According to RPBE ΔSCF on r2SCAN+rVV10 geometries, a surface Ru atom (bonded to 9 Ru, and to O of the adsorbate; level with the adsorbate-free surface's top heavy atom) beside intact adsorbed EtOH on clean Ru(0001) surface (coverage 0.99 per nm²) has an E<sub>B</sub>(Ru 3d5/2) (E<sub>F</sub> = 0, calibrated to one experimental line) of 279.82 eV and a ruthenium 3d5/2 core-electron binding energy shift (ΔCEBE) from the same level in the substrate of -0.18 eV.